First-principles data

Calculations on the reaction Sc(PMe3)2* + 3 F* → Sc vacancy + ScF3(PMe3)2(g) at a top Sc atom (originally bonded to 5 F) on ScF3(100) at its fivefold site (1.62 nm² cell) with r2SCAN+rVV10 (remark: not checked against measurements; a state may be metastable; includes a rearrangement of the surface; the vacancy's form may be peculiar to r2SCAN+rVV10) yield an E_des(etch product) of 4.33 eV.